PtPdNi4 [F-43m] by vdW-DF-cx → average DOS within approximately ±0.2 eV of the Fermi level 1.737 states/eV per atom, spin polarisation near the Fermi level -70.83 %, largest local spin magnetic moment μ_spin 0.654 μ_B